{"formula": "hafnium zirconium tantalum selenide HfZrTaSe₆", "case": "neutral selenium vacancy (next to 2 Hf and 1 Ta) in a sheet, 27-atom cell, from the pure elements", "xc": "PBE", "remark": "doubtful: it includes the strain energy of another functional's geometry", "formation enthalpy [eV]": 3.07}
{"formula": "Na₂SeO₄", "sg": "Fddd", "case": "neutral antisite selenium on the sodium sublattice, 28-atom cell, from the pure elements", "xc": "PBE", "formation enthalpy [eV]": 5.43}
{"formula": "indium gallium arsenide InGa₂As₃", "sg": "Cm", "case": "neutral arsenic vacancy (next to 2 Ga and 2 In), 30-atom cell, from the pure elements", "xc": "PET-OMat-S (machine-learned potential)", "formation enthalpy [eV]": 2.04}
{"formula": "strontium barium hydride SrBaH₄", "sg": "P4/mmm", "case": "neutral antisite strontium on the barium sublattice, 24-atom cell, from the pure elements", "xc": "PBE", "formation enthalpy [eV]": -0.14}
{"formula": "Pd", "sg": "Fm-3m", "case": "neutral Pd vacancy, 27-atom cell, from the pure elements", "xc": "LDA", "formation enthalpy [eV]": 1.56, "measured": "Pd (fcc, Fm-3m): vacancy formation energy 1.85 eV"}
{"formula": "In₄CN₃", "sg": "Pm3̄m", "case": "neutral carbon vacancy, 32-atom cell, from the pure elements", "xc": "SevenNet-l3i5 (machine-learned potential)", "formation enthalpy [eV]": -3.16}
{"formula": "GeSi₂C₂Sn", "sg": "P3m1", "case": "neutral carbon vacancy (next to 4 Si), 24-atom cell, from the pure elements", "xc": "MS2", "remark": "doubtful: it includes the strain energy of another functional's geometry", "formation enthalpy [eV]": -0.53}
{"formula": "HfSn3O8", "sg": "P2/m", "case": "neutral Li interstitial, 24-atom cell, from the pure elements", "xc": "PBE", "formation enthalpy [eV]": -0.98}
{"formula": "In₂PAs", "sg": "Cm", "case": "neutral phosphorus vacancy (site 2 of 3), 24-atom cell, from the pure elements", "xc": "MACE-MPA-0 (machine-learned potential)", "formation enthalpy [eV]": 1.87}
{"formula": "Al₂Ga₄N₅P", "sg": "P3m1", "case": "neutral gallium vacancy (site 2 of 4), 36-atom cell, from the pure elements", "xc": "PBE", "formation enthalpy [eV]": 3.96}
{"formula": "alpha-Si₃N₄", "case": "neutral silicon self-interstitial, 28-atom cell, Si-rich", "xc": "PBE", "remark": "doubtful: it includes the strain energy of another functional's geometry", "formation enthalpy [eV]": 5.94}
{"formula": "titanium platinum selenide TiPtSe₄", "sg": "P3̄m1", "case": "neutral selenium vacancy (next to 3 Pt), 24-atom cell, from the pure elements", "xc": "MACE-MPA-0 (machine-learned potential)", "remark": "doubtful: it includes the strain energy of another functional's geometry", "formation enthalpy [eV]": 1.40}
{"formula": "titanium nickel silicide TiNiSi₄", "sg": "R3̄m", "case": "neutral antisite titanium on the silicon sublattice (7-fold site), 24-atom cell, from the pure elements", "xc": "PBEsol", "formation enthalpy [eV]": 1.74}
{"formula": "Sc₂CSe", "sg": "R3m", "case": "neutral scandium vacancy (7-fold site), 28-atom cell, from the pure elements", "xc": "r²SCAN", "remark": "doubtful: it includes the strain energy of another functional's geometry", "formation enthalpy [eV]": 5.38}
{"formula": "Ge₂SiN₄", "sg": "I4̄2d", "case": "neutral nitrogen vacancy, 28-atom cell, from the pure elements", "xc": "SevenNet-l3i5 (machine-learned potential)", "formation enthalpy [eV]": 2.52}
{"formula": "In", "sg": "Fm-3m", "case": "neutral O interstitial, 27-atom cell, from the pure elements", "xc": "PBEsol", "remark": "doubtful: it includes the strain energy of another functional's geometry", "formation enthalpy [eV]": -2.01}